r2SCAN+rVV10 run on clean InN(0001)-2×2 with In adatoms, neutral B atom on In's site, 1.30 nm² cell (remark: includes a rearrangement of the surface) finished: mean length of the B atom's bonds to the host (in an adatom's place) = 2.08 Å, mean length of the B atom's bonds to the host (in the top atomic layer (a site that bears an adatom)) = 1.53 Å